First-principles data

orthorhombic ordered Sn0.1Ge0.1Si0.8 (space group Imm2, orthorhombic), +2% uniaxial strain along [001] by SCAN+rVV10 -> strain energy E_s 3.263 meV atom⁻¹, σ (uniaxial, tension positive) 2.471 GPa